Calculated properties

gas-phase ion-pair formation e⁻ + BH2(NEt2) → BH2⁻ + NEt2⁺ (rearranged) + e⁻ | r2SCAN-D4//ωB97X-D3(BJ) (remark: not checked against measurements; a ground state's spin is unsure) | reaction threshold energy from thermochemistry at 0 K 10.02 eV
gas-phase dissociative ionization e⁻ + Mo(CO)(PMe3) → Mo(CO) + PMe3⁺ + 2 e⁻ | r2SCAN-D4//ωB97X-D3(BJ) (remark: not checked against measurements) | reaction threshold energy from thermochemistry at 0 K 9.19 eV
the gas-phase dissociative electron attachment e⁻ + Hf(NCO)3 → Hf(NCO)2⁻ + NCO | r2SCAN-D4//ωB97X-D3(BJ) (remark: not checked against measurements) | reaction threshold energy from thermochemistry at 0 K 4.26 eV
gas-phase dissociative electron attachment e⁻ + BMe(NMe2)2 → B(NMe2)2 + CH3⁻ | ωB97M-V//ωB97X-D3(BJ) (remark: not checked against measurements) | reaction threshold energy from thermochemistry at 0 K 4.32 eV
gas-phase dissociative electron attachment e⁻ + B(allyl)Cl2 → BCl2 + allyl⁻ | CCSD(T)//ωB97X-D3(BJ) (remark: not checked against measurements) | reaction threshold energy from thermochemistry at 0 K 3.35 eV
gas-phase dissociative electron attachment e⁻ + ZnCl2(NHMe2) → ZnCl(NHMe2)⁻ (as loosely held pieces) + Cl | PBE0-D3(BJ)//ωB97X-D3(BJ) (remark: not checked against measurements) | reaction threshold energy from thermochemistry at 0 K 2.94 eV
gas-phase DEA channel Ru(OH)4 + e⁻ → Ru(OH)3 + OH⁻ | ωB97M-V//ωB97X-D3(BJ) (remark: not checked against measurements) | reaction threshold energy from thermochemistry at 0 K 1.09 eV
gas-phase dissociative electron attachment e⁻ + EtCOMe → CH3CH2CO⁻ + CH3, parent molecule: 2-butanone | CCSD(T)//ωB97X-D3(BJ) (remark: not checked against measurements) | reaction threshold energy from thermochemistry at 0 K 3.14 eV
the gas-phase dissociative electron attachment e⁻ + Mo(CO)3(PMe3) → Mo(CO)3⁻ + PMe3 | r2SCAN-D4//ωB97X-D3(BJ) (remark: not checked against measurements) | reaction threshold energy from thermochemistry at 0 K 0.44 eV
the gas-phase ion-pair formation e⁻ + InH(OMe) → In(OMe)⁺ + H⁻ + e⁻ | PBE0-D3(BJ)//ωB97X-D3(BJ) (remark: not checked against measurements) | reaction threshold energy from thermochemistry at 0 K 8.44 eV
gas-phase dissociative ionization e⁻ + As(tBu) → As + tBu⁺ + 2 e⁻ | r2SCAN-D4//ωB97X-D3(BJ) (remark: not checked against measurements) | reaction threshold energy from thermochemistry at 0 K 8.72 eV
the gas-phase dissociative ionization e⁻ + RhF → Rh + F⁺ + 2 e⁻ | ωB97M-V//ωB97X-D3(BJ) (remark: not checked against measurements; unsure, as CCSD(T) disagrees; a ground state's spin is unsure; an atom's spin-orbit lowering may be too small) | reaction threshold energy from thermochemistry at 0 K 21.66 eV
dissociation of an isolated IrO2(OH) molecule into IrO(OH) and O⁻ upon capture of a free electron | r2SCAN-D4//ωB97X-D3(BJ) (remark: not checked against measurements) | reaction threshold energy from thermochemistry at 0 K 3.51 eV
gas-phase dissociative ionization e⁻ + ZrMeCl → ZrMe⁺ + Cl + 2 e⁻ | B2GP-PLYP-D3(BJ)//ωB97X-D3(BJ) (remark: not checked against measurements; a ground state's spin is unsure) | reaction threshold energy from thermochemistry at 0 K 11.34 eV
e + TiI3 → I + TiI2+ + 2e (dissociative ionization, gas phase) | B2GP-PLYP-D3(BJ)//ωB97X-D3(BJ) (remark: not checked against measurements; includes a large, rough spin-orbit shift) | reaction threshold energy from thermochemistry at 0 K 10.78 eV
reaction CoClBr(g) + e⁻ → CoCl⁻(g) + Br(g) | r2SCAN-D4//ωB97X-D3(BJ) (remark: not checked against measurements) | reaction threshold energy from thermochemistry at 0 K 2.23 eV
the gas-phase dissociative electron attachment e⁻ + NbO2(OH) → NbO2 + OH⁻ | ωB97M-V//ωB97X-D3(BJ) (remark: not checked against measurements) | reaction threshold energy from thermochemistry at 0 K 3.31 eV
reaction CF2BrI(g) + e⁻ → CF2Br⁻(g) + I(g) | CCSD(T)//ωB97X-D3(BJ) (remark: not checked against measurements) | reaction threshold energy from thermochemistry at 0 K -0.26 eV
gas-phase dissociative ionization e⁻ + SiCl(OMe)2 → Si(OMe)2 + Cl⁺ + 2 e⁻ | r2SCAN-D4//ωB97X-D3(BJ) (remark: not checked against measurements) | reaction threshold energy from thermochemistry at 0 K 16.07 eV
gas-phase DEA channel Al(OH2) + e⁻ → Al⁻ + H2O | CCSD(T)//ωB97X-D3(BJ) (remark: not checked against measurements; a structure keeps a stray imaginary mode; the neutral has a lower form) | reaction threshold energy from thermochemistry at 0 K -0.12 eV
gas-phase dissociative ionization e⁻ + MoCp(allyl)(CO)2 → MoCp(CO)2⁺ + allyl + 2 e⁻ | PBE0-D3(BJ)//ωB97X-D3(BJ) (remark: not checked against measurements; a ground state's spin is unsure) | reaction threshold energy from thermochemistry at 0 K 10.27 eV
the gas-phase dissociative ionization e⁻ + SnClI3 → SnClI2 + I⁺ + 2 e⁻ | r2SCAN-D4//ωB97X-D3(BJ) (remark: not checked against measurements) | reaction threshold energy from thermochemistry at 0 K 12.59 eV
the gas-phase dissociative ionization e⁻ + GeOCl → GeO⁺ + Cl + 2 e⁻ | r2SCAN-D4//ωB97X-D3(BJ) (remark: not checked against measurements) | reaction threshold energy from thermochemistry at 0 K 12.58 eV
the gas-phase ion-pair formation e⁻ + MgMe(OH) → Mg(OH)⁺ + CH3⁻ + e⁻ | CCSD(T)//ωB97X-D3(BJ) (remark: not checked against measurements) | reaction threshold energy from thermochemistry at 0 K 10.07 eV